triclinic LiVO3·H2O in P1, no. 1, (0 0 1) surface by r2SCAN+rVV10 → surface energy per unit area 0.26 J/m2
rhombohedral ordered Zr0.5Ti0.5C in R-3m, no. 166, (10-14) surface by r2SCAN meta-GGA → surface energy per unit area 1.67 J/m2
cubic cesium strontium magnesium fluoride (Cs2SrMgF6) in Pm-3m, no. 221, (1 0 0) surface by r2SCAN+rVV10 → surface energy per unit area 0.36 J/m2
LaGaTe2 in P21/m, (012) surface by r2SCAN+rVV10 → surface energy per unit area 0.59 J/m2
triclinic Ca5MgWO6F6 in P1, no. 1, (1 1 0) surface by r2SCAN meta-GGA (remark: perhaps lowered by a distortion) → surface energy per unit area 0.73 J/m2
TaSn2 in Fddd, (011) surface by r2SCAN meta-GGA → surface energy per unit area 1.15 J/m2
(NH4)6Tl3Mg8RuF27 in P1, (110) surface by r2SCAN meta-GGA (remark: perhaps lowered by a distortion) → surface energy per unit area 0.66 J/m2
hexagonal Zr7Ge2C6 in P63/mmc, no. 194, (0001) surface by r2SCAN meta-GGA → surface energy per unit area 1.18 J/m2